Computed values

Task: estimate the DFT-HSE06 result for Mg2BiI in I-42d, No. 122.
Answer: calculated bandgap 1.55 eV

Q: What does DFT-r2SCAN give for Al2MoO5 in P-1, No. 2?
A: The calculated bandgap is 0.39 eV.

Q: What does r2SCAN+U give for NaFe4In2SbO12 in Pmna, No. 53?
A: The calculated bandgap is 2.07 eV.

Task: estimate the DFT-r2SCAN result for Cs3LiAg2Bi2 in C2/m, No. 12.
Answer: calculated bandgap 1.33 eV

Q: What does DFT-HSE06 give for MgHg4Zn3S8 in P-4, No. 81?
A: The calculated bandgap is 1.81 eV.

Task: estimate the DFT-r2SCAN result for PtAu2MoO6 in C2/c, No. 15 (non-spin-polarized).
Answer: calculated bandgap 1.12 eV

Task: estimate the DFT-HSE06 result for MoB2O6 in Cm, No. 8.
Answer: calculated bandgap 4.03 eV

Q: What does G0W0 with spin-orbit coupling give for BaSe2S in Cmm2, No. 35?
A: The calculated bandgap is 2.47 eV.

Task: estimate the DFT-r2SCAN result for Cr5B2 in Cmmm.
Answer: calculated bandgap 0.00 eV

Q: What does DFT-HSE06 give for Mn2PN3 in Cmc2_1, No. 36?
A: The calculated bandgap is 3.56 eV.

Q: What does r2SCAN+U give for NiCoIr2O6 in P2/m, No. 10?
A: The calculated bandgap is 0.00 eV.

Task: estimate the DFT-r2SCAN result for Li7O2 in R-3m, No. 166.
Answer: calculated bandgap 0.00 eV